Calculated properties

Formula & Case & Method & Remark & d$_{min}$(Mo–Mo) [Å] & Longest Mo–Mo bond [Å] & Smallest r(Mo–Cl) to the adsorbed species [Å] & Longest Mo–Cl(ads) bond length [Å] \\
\hline
adsorbate-free Mo(110) & surface Mo atom (bonded to 10 Mo, and to 2 Cl of the adsorbate; 0.1 Å above the adsorbate-free surface's top heavy atom) beside reacted GaCl3 (split into Ga (on Mo) and 3 × Cl (on Mo)), coverage 0.89 × 10¹⁴ cm⁻² & r2SCAN+rVV10 & other products may be lower & 2.70 & 3.15 & 2.59 & 2.60 \\